Simulation summary

Compound  Symmetry  Functional  Remark  Energy of mixing from Nb4Se3S3 and Ta4Se3S3 in the Pm structure [meV/atom]
TaNb3Se3S3  Pm  DFT (LDA)  doubtful: it includes the strain energy of another functional's geometry  -2.027